Calculated properties

- ZnGaAlS4 in I-4, -2.4% biaxial strain in the (001) plane: DFT (r2SCAN) calculated energy band gap 3.53 eV
- As3Be4Rb in No. 123, lattice parameters set to CsBe4As3 values: DFT (LDA) calculated energy band gap 0.33 eV
- Cu2ZnGa2S5 in Cm, +2.4% biaxial strain in the (010) plane: N12 calculated energy band gap 0.61 eV
- C3H12GaN in No. 160, at 2 gigapascals: HSEsol calculated energy band gap 6.61 eV